First-principles data

compound & space group & case & theory & heat of formation [eV/atom] & measured \\
\hline
PdTe2 & No. 166 & - & r2SCAN & -0.31 & PdTe2 (P-3m1): formation enthalpy -75.75 kJ/mol (298.15 K, solution calorimetry) \\
ScSb3Te6 & No. 6 & - & r2SCAN+rVV10 & -0.45 & - \\
LiAg2VO4 & P-1 & - & r2SCAN & -1.68 & - \\
GeNbSbO5 & No. 4 & - & r2SCAN+rVV10 & -2.05 & - \\
NbC6 & P6/mmm & - & r2SCAN & 0.35 & - \\
Mn3FeAl11 & No. 1 & spin-unpolarized & r2SCAN & -0.19 & - \\
TaBF8 & No. 19 & - & r2SCAN & -3.28 & - \\
ZnGa2HfS6 & No. 12 & - & r2SCAN & -1.14 & - \\
ScTaS4 & No. 13 & spin-unpolarized & r2SCAN+rVV10 & -1.55 & - \\
ZrTiO4 & Cmmm & - & r2SCAN & -3.46 & ZrTiO4 (Pbcn): formation enthalpy -2024.1 kJ/mol (298 K) \\
NbSe & Pnma & - & r2SCAN+rVV10 & -0.83 & - \\
Ca2Y3Co5C5 & No. 77 & - & r2SCAN & -0.19 & - \\